Simulation summary

Within r2SCAN, ordered Hg0.25Cd0.25Zn0.5Te [P-4m2] is found to have a formation energy from the elements of -0.46 eV atom⁻¹.

Mg3AlGaSe6 [R3m] was studied in BLYP, where its formation energy from the elements equals -1.09 eV atom⁻¹.

Within mBEEF, B2 Ir1 La1 Ru1 [I-4m2] is found to have a formation energy from the elements of -0.60 eV atom⁻¹.

Au1 Pt1 W1 [P4/nmm] was studied in rev-vdW-DF2 (remark: doubtful: it includes the strain energy of another functional's geometry), where its formation energy from the elements equals -0.12 eV atom⁻¹.

Within r2SCAN, Y3SbBi2 [P-3m1] is found to have a formation energy from the elements of -1.23 eV atom⁻¹.

Within LDA, C3 Pb1 Si1 [R-3m] (remark: doubtful: it includes the strain energy of another functional's geometry) is found to have a formation energy from the elements of 1.14 eV atom⁻¹.

Hf2NbCN2 [I4/mmm] was studied in PBEsol, where its formation energy from the elements equals -1.47 eV atom⁻¹.

Co2 N1 [Pnnm] was studied in HSE06, where its formation energy from the elements equals 0.56 eV atom⁻¹.

Within rVV10, S2 Sc2 Te1 [R3m] is found to have a formation energy from the elements of -1.71 eV atom⁻¹.

Ca1 O6 Pd2 Ra1 [P3m1] was studied in r2SCAN, where its formation energy from the elements equals -1.53 eV atom⁻¹.

Ca7 Mg1 Si4 [P-43m] was studied in PET-OMAD-S (machine-learned potential), where its formation energy from the elements equals -0.42 eV atom⁻¹.

Cd1 Mg5 S3 Se3 [Pmm2] was studied in vdW-DF2, where its formation energy from the elements equals -1.31 eV atom⁻¹.